Q: What does r²SCAN give for TiTa5Pt6 (P2/m) (at 12 GPa)?
A: The density of electronic states g(E) within roughly 0.4 eV on either side of the Fermi level is 0.550 states/eV per atom.

Task: estimate the HSE06@PBE result for ordered Hg0.5Zn0.5S (P6_3mc) (at 1.5 GPa).
Answer: computed lowest direct bandgap 1.411 eV

Task: estimate the PBE result for MnNiAl (P63/mmc) (+2% uniaxial strain along [1-100], other dimensions held).
Answer: magnetization M 1.09 μB per atom

Q: What does r²SCAN give for AlBN2 (R3m) (+1% biaxial strain in the (0001) plane)?
A: The energy difference ΔE with respect to the unstrained lattice is 2.784 meV/atom and the average in-plane stress (tensile positive) is 5.786 GPa.